Calculated properties

r2SCAN gives a C interstitial defect in Rh (Fm-3m) (108 atoms in the defect-free supercell) (remark: not checked against measurements) a site preference energy (by which it's more stable than C off-centre on a vacant Rh site, with any replaced atom going to the bulk) of 1.31 eV.